Computed values

Q: What does r²SCAN+rVV10 give for thorium mononitride (100) grown on lanthanum borate (101) (remark: this method failed a lab check: work of separation)?
A: The W<sub>sep</sub> is 1.21 J/m^2.

Task: estimate the r²SCAN+rVV10 with HSE06 band edges result for a film of magnesium germanium arsenide (100) on hexagonal molybdenum ditelluride (0001).
Answer: valence band offset of MgGeAs<sub>2</sub> with respect to MoTe<sub>2</sub> 0.563 eV and conduction band offset of MgGeAs<sub>2</sub> with respect to MoTe<sub>2</sub> 0.867 eV

Task: estimate the r²SCAN+rVV10 result for tantalum(V) nitride (110) grown on silver pertechnetate (001).
Answer: W<sub>sep</sub> 1.01 J/m^2, shortest nearest-neighbour distance across the interface 2.16 Å and interface dipole potential -0.00311 eV

Task: estimate the DFT-HSE06 result for monoclinic K<sub>3</sub>HSe<sub>2</sub>O<sub>8</sub> (C2/c).
Answer: calculated direct gap E<sub>g</sub>^dir 5.95 eV and calculated band gap including spin-orbit coupling 5.96 eV

Task: estimate the r²SCAN+rVV10 with HSE06 band edges result for a film of KInTe<sub>2</sub>(110) on hexagonal molybdenum ditelluride (0001).
Answer: valence band offset of KInTe<sub>2</sub> with respect to MoTe<sub>2</sub> 0.824 eV and conduction band offset of KInTe<sub>2</sub> with respect to MoTe<sub>2</sub> 1.23 eV

Q: What does r²SCAN+rVV10 with HSE06 band edges give for a film of Li<sub>2</sub>PdO<sub>2</sub>(001) on tin dioxide (101), fit 2?
A: The valence band offset of Li<sub>2</sub>PdO<sub>2</sub> with respect to SnO<sub>2</sub> is 1.34 eV and the conduction band offset of Li<sub>2</sub>PdO<sub>2</sub> with respect to SnO<sub>2</sub> is 1.74 eV.

Q: What does r²SCAN+rVV10 give for Pnma CaTiO3(001) on F-43m ScPdSb(110)?
A: The W<sub>sep</sub> is 1.53 J/m^2, the shortest nearest-neighbour distance across the interface is 1.97 Å and the interface dipole potential is -0.680 eV.

Task: estimate the r²SCAN+rVV10 result for magnesium aluminate (110) grown on cesium chloride (110).
Answer: W<sub>sep</sub> 0.564 J/m^2, shortest nearest-neighbour distance across the interface 2.39 Å and interface dipole potential 1.55 eV